Computed values

We ran r2SCAN+rVV10 on Ga2SiS5 (Cmc21, No. 36) and found that its calculated density is 3.17 g/cc, its energy above the convex hull of competing phases is 15 meV per atom and its cohesive energy is 4.06 eV per atom.
We ran DFT-r2SCAN on YRh2PdPt4Al4 (I4/mmm, No. 139) and found that its calculated density is 11.94 g/cc, its cohesive energy is 5.82 eV per atom and its density of states at the Fermi energy is 0.155 per eV per atom.
When Ag2Cu4O4(SeO3) (P-1, No. 2) is calculated with r2SCAN+rVV10, the calculated density is 6.40 g/cc and the cohesive energy is 3.93 eV per atom.
When Fe4Co8Al3P (R-3m, No. 166) is calculated with DFT-r2SCAN, the calculated density is 7.45 g/cc, the energy above the convex hull of competing phases is 12 meV per atom, the cohesive energy is 4.79 eV per atom and the density of states at the Fermi energy is 0.17 per eV per atom.
When TeSO (P21, No. 4) is calculated with r2SCAN+rVV10, the calculated density is 4.26 g/cc, the energy above the convex hull of competing phases is 152 meV per atom and the cohesive energy is 3.26 eV per atom.
When Rb2PdCr2Te4 (Pm, No. 6) is calculated with r2SCAN+rVV10, the calculated density is 5.69 g/cc, the energy above the convex hull of competing phases is 64 meV per atom, the cohesive energy is 3.28 eV per atom and the density of states at the Fermi energy is 0.32 per eV per atom.
When ZrOSe (P4/nmm, No. 129) is calculated with r2SCAN+rVV10, the calculated density is 6.92 g/cc, the energy above the convex hull of competing phases is 20 meV per atom and the cohesive energy is 6.51 eV per atom.
When Zr2SnO6 (P21/c, No. 14) is calculated with r2SCAN+rVV10, the calculated density is 6.19 g/cc, the energy above the convex hull of competing phases is 30 meV per atom and the cohesive energy is 6.77 eV per atom.